Computed values

Compound	Case	Functional	Remark	Intrinsic coercive field for forward switching, from the steepest slope of the energy path [MV/cm]	Intrinsic coercive field for backward switching, from the steepest slope of the energy path [MV/cm]
polar orthorhombic (Pca21) ZrO2 with Ge on 6.25% of the cation sites	(111) film at -1% biaxial strain, one quasi-random Zr30Ge2O64 cell, uniform polarization reversal with oxygen crossing the cation planes, through Pbcm	DFT (PBEsol)	the same calculation in r2SCAN+rVV10 missed its lab check; real films switch at far lower fields	15.8	16.3
polar o-HfO2 with 3.12% of the cations replaced by Mg and 1.56% of the O sites left vacant as compensation	(111) film, -1% biaxial strain, Hf31MgO63 SQS cell, homogeneous polarization switching via the tetragonal phase	r2SCAN+rVV10	this method missed its lab check; real films switch at far lower fields	16.3	14.5
wurtzite Al0.75Sc0.25N in which Mg replaces 4.17% of the cations and O replaces 4.17% of the anions	zero stress, one Al34Sc12Mg2N46O2 SQS supercell, coherent switching path through the planar layered-hexagonal structure	DFT (LDA)	the same calculation in r2SCAN+rVV10 missed its lab check; real films switch at far lower fields	12.1	11.7
wurtzite-structure GaN with 33.3% of its cation sites occupied by Sc	(0001) film, +3% biaxial strain, Ga32Sc16N48 SQS cell, homogeneous polarization switching via the h-BN-like structure	r2SCAN+rVV10	this method missed its lab check; real films switch at far lower fields	16.5	16.5